r²SCAN run on L21 VNi₂Sn finished: formation enthalpy = -0.12 eV atom⁻¹
rVV10 run on TaVGa (Imma) (remark: doubtful: it includes the strain energy of another functional's geometry) finished: formation enthalpy = -0.17 eV atom⁻¹
optB86b-vdW run on Ti2SiGe3 (P3m1) finished: formation enthalpy = 0.36 eV atom⁻¹
PET-OMAD-S (machine-learned potential) run on NaSrSb (F-43m) finished: formation enthalpy = -0.78 eV atom⁻¹
TM run on Sr₂TiRuO₆ (I4/m) (remark: doubtful: it includes the strain energy of another functional's geometry) finished: formation enthalpy = -2.62 eV atom⁻¹
r²SCAN run on In₂Al₂As₃Bi (R3m) finished: formation enthalpy = -0.33 eV atom⁻¹
PET-MAD-S 1.6 (machine-learned potential) run on barium tetrafluorostannate (BaSnF₄) (Amm2) finished: formation enthalpy = -3.30 eV atom⁻¹
LDA run on MgZn₄O₅ (I-4) finished: formation enthalpy = -2.09 eV atom⁻¹
HSE06 run on LaCuAs2 (R-3m) (remark: doubtful: it includes the strain energy of another functional's geometry) finished: formation enthalpy = -0.63 eV atom⁻¹
r²SCAN run on ZnAlSbTe (R3m) finished: formation enthalpy = -0.40 eV atom⁻¹
PET-OMAD-S (machine-learned potential) run on CdLaAg₂ (R-3m) finished: formation enthalpy = -0.22 eV atom⁻¹
HSE06 run on Be₂Zn₃CdS₄Te₂ (P1) finished: formation enthalpy = -0.78 eV atom⁻¹